| Crystal | Space group | Case | Theory | Remark | Result |
|---|---|---|---|---|---|
| Ti2Mo2CN | No. 119 | - | PET-OMat-S (machine-learned potential) | - | formation energy from the elements -0.62 eV/atom |
| NaLiH2 | P4/mmm | - | GGA-PBEsol | - | mean high-frequency relative permittivity 3.642; long-wavelength index of refraction (isotropic average) 1.908; linear birefringence (e-ray index minus o-ray index) -0.014 |
| Al3B4N6P | No. 44 | under biaxial strain of +1% in the (100) plane | GGA-PBE | - | average volume per atom 8.7 Å³ per atom |
| NaMnO2 | P-1 | +1% uniaxial strain along [001] | GGA-PBE | - | net magnetization 0.00 μ_B/atom |
| Ba2Eu2Al5 | No. 194 | - | PBE+U | - | net magnetization 1.68 μ_B/atom |
| CrWCN | P3m1 | - | DFT-LDA | doubtful: it includes the strain energy of another functional's geometry | formation energy from the elements -0.62 eV/atom |
| Cu2GePAs | No. 99 | - | DFT-LDA | doubtful | average DOS within approximately ±0.2 eV of the Fermi level 0.364 states/eV per atom |
| TaTi3Si2Ge2 | No. 47 | under biaxial strain of -1.5% in the (100) plane | GGA-PBE | - | largest Ta–ligand distance in the first coordination shell 2.919 Å; lattice strain perpendicular to the (100) planes 1.451 % |